DFT results

| crystal | symmetry | functional | calculated band gap [eV] | expt. |
|---|---|---|---|---|
| Heusler Co2HfGa | - | r2SCAN | 0.00 | - |
| Ba3Si4Se | I4/mcm, tetragonal | HSE06 | 1.20 | - |
| CaMn2P2 | P-3m1, trigonal | HSE06 | 1.54 | - |
| NaCu5S3 | P6_322, hexagonal | r2SCAN+rVV10 | 0.00 | optical gap = 0.49 eV (hydrothermally synthesised, diffuse reflectance) |
| CaYGaGeO6 | P2_1, monoclinic | r2SCAN+rVV10 | 4.14 | - |
| Cs2MgBr2Cl2 | I4/mmm | HSE06 | 5.29 | - |
| KAlHfSiN4 | P2_1/m, monoclinic | HSE06 | 2.62 | - |
| KTlTiO3 | Pbcm, orthorhombic | r2SCAN | 2.81 | - |
| KAlSe2 | I4/mcm, tetragonal | r2SCAN | 3.62 | - |
| Sr4Zr3N5 | R-3m | r2SCAN | 0.00 | - |
| SrAgAsS3 | P2_13, cubic | HSE06 | 3.66 | - |
| RbNbSe2 | P6_3/mmc, hexagonal | DD-r2SCANH with spin-orbit coupling | 1.02 | - |